r2SCAN gives the 193Ir Mössbauer parameters of monoclinic Zn3IrLa2 (Cm) an Ir quadrupole splitting of 4.57 mm/s, a Vzz(Ir) of 27.3 ×10²¹ V/m² and an EFG asymmetry (Ir) of 0.73. r2SCAN+SOC gives electrons in ScZn3P3 (P63/mmc) (remark: The undoped crystal's own electrons and holes change the coefficient by 10 μV/K or more up to 10¹⁸ per cm³ at 300 K, up to 10¹⁹ at 600 K and up to 10²⁰ at 900 K, and the second set's often at heavier doping and lower temperature too. Those values, of which some even have their sign reversed, hang on the gap, and on giving electrons and holes the same relaxation time. r2SCAN usually makes a gap too narrow) a Seebeck coefficient at 600 K and a carrier concentration of 1e+18 cm⁻³ of 3 uV/K. r2SCAN predicts that monoclinic CeGeOS2 (P2_1/m) has an O quadrupolar coupling constant CQ (absolute value) of 0.465 MHz and a highest zero-field quadrupole resonance frequency of the O nuclei of 0.129 MHz. r2SCAN+rVV10 with HSE06 band edges predicts that the GeSb2Te4(0001)/V2O5(001) heterojunction (remark: this method missed its lab check) has a conduction band offset ΔEc (positive if lower in V2O5) of -0.18 eV.